{"compound": "underdense amorphous InGaZnO₄ of density 5.53 g/cm³", "system": "O atom (bonded to 2 In and 2 Zn; 3.62 Å from the defect) at an O vacancy holding one H (charge +1; as H on metal; the missing O was bonded to 1 Ga and 2 Zn; nearest metals Ga at 1.7 Å, Zn at 1.8 Å, Zn at 2.4 Å, Zn at 3.3 Å and Zn at 3.4 Å)", "method": "r²SCAN", "remark": "such values missed their lab check; a learned potential made the glass", "quadrupole coupling C_Q of ¹⁷O [MHz]": 1.17, "field-gradient asymmetry η": 0.47}